DFT-r2SCAN gives an O atom (bonded to 3 In and 1 Zn; 3.67 Å from the defect) at an O vacancy (charge +2; the missing O was bonded to 3 In and 1 Zn; nearest metals In at 2.2 Å, Zn at 2.3 Å, In at 2.4 Å, In at 2.6 Å and Ga at 3.1 Å) in a-InGaZnO4 (remark: not checked against measurements; a learned potential made the glass; without the cell's charged background, about 0.2 eV higher per unit of positive charge; with the core hole its sign may differ) an initial-state oxygen 1s core-electron binding energy minus its mean value in the film without defects of 0.40 eV and an initial-state contribution to the O 1s binding energy shift, referenced to the same atom with no defect present of 0.47 eV.

HSE06-D3(BJ)//r2SCAN+rVV10 gives the reaction SiMe2(tBu)(NMe2) → SiMe2(tBu)* + NMe2* (with further changes of bonds; SiMe2(tBu)(NMe2) = (tert-butyl)(dimethylamino)dimethylsilane) on amorphous HfO2 with 6.7 OH per nm² (1.19 nm² cell) (remark: r2SCAN+rVV10 missed its lab check on barriers; a lower path may exist; one patch of a glass that a learned potential made) an Ea from the adsorbed state of 2.14 eV and an energy of the transition state with respect to the separated reactants of 0.81 eV.

DFT-HSE06 gives a C-for-O substitution neighboring a Ga-for-Si substitution in alpha-quartz silicon(IV) oxide (space group P3221) (charge 0, spin 1/2, about C1 symmetry, nucleus: O with 2 Si at 1.60 to 1.61 Å, 2.86 Å from the atom with the most spin) a ¹⁷O A-tensor eigenvalue of smallest magnitude of -8.14 MHz, a ¹⁷O HFC principal value Aii (second largest in magnitude) of -8.30 MHz, a largest-magnitude principal value of the ¹⁷O hyperfine tensor of -14.7 MHz and a core contribution to the ¹⁷O Fermi contact term of 1.36 MHz.

r2SCAN+rVV10 gives Mo(C6H6)2 adsorbed on Ru(0001) (clean surface) (1.01 nm² cell) (remark: a structure isn't fully relaxed; crowded by its periodic images; the adsorbed molecule has a nearly broken bond) a molecular ΔE_ads (negative for binding) of -4.47 eV.